Calculated properties

crystal	method	remark	bond dissociation energy at 0 K [eV]
loss of NiPr2 from SiCl3(NiPr2) to give SiCl3 in the gas phase	r²SCAN-D4//ωB97X-D3(BJ)	not checked against measurements	3.70
loss of CO from AuCl(CO) to give AuCl in the gas phase	B2GP-PLYP-D3(BJ)//ωB97X-D3(BJ)	not checked against measurements	2.43